Computed values

LAK run on WTi2VC4 [Pmm2, #25] finished: calculated band gap = 0.00 eV
SCAN+rVV10 run on Hg2SnPbS2 [Pm, #6] (remark: doubtful: this method may have relaxed the cell to another structure than the given one) finished: calculated band gap = 0.37 eV
HSE06 run on Sc4Mn5RuSn2 [C2/m, #12] finished: calculated band gap = 0.00 eV
rSCAN run on TaTiC2 [Pmmn] finished: calculated band gap = 0.00 eV
HSE06 run on CuHg2InSe4 [I-4, #82], +1% biaxial strain in the (001) plane, other dimensions held finished: calculated band gap = 0.25 eV
LDA run on RbKSb2S4 [C2], -0.8% biaxial strain in the (001) plane finished: calculated band gap = 1.58 eV
r2SCAN+D3(BJ)-ATM run on YHf2N3 [P-3m1, #164], -1% uniaxial strain along [0001] finished: calculated band gap = 0.00 eV
HSE12s run on ordered Ta0.5Nb0.5Mo4 [Cmmm, #65] finished: calculated band gap = 0.00 eV
evGW@r2SCAN run on MgBe2N2 [P-3m1] finished: calculated band gap = 6.32 eV
HSE06 run on In4Ga3AlP8 [P-4m2] finished: calculated band gap = 1.95 eV
HISS run on Tl3VSe4 [I-43m, #217], +4.5% biaxial strain in the (111) plane, other dimensions held finished: calculated band gap = 2.63 eV
HSE06+D3(BJ) run on NbWS4 [P2/m, #10] finished: calculated band gap = 0.00 eV
LDA run on LiSr2AsO [P4/mmm] finished: calculated band gap = 0.00 eV
HISS run on arsenopyrite-type FeAsTe, -3% uniaxial strain along [010], other dimensions held finished: calculated band gap = 1.82 eV
HSE06@PBE run on BeCaSSe [P3m1, #156] finished: calculated band gap = 2.54 eV
HSE06 run on ordered SiS0.5Se1.5 [C2, #5], on the lattice of Ge2SSe3 finished: calculated band gap = 3.50 eV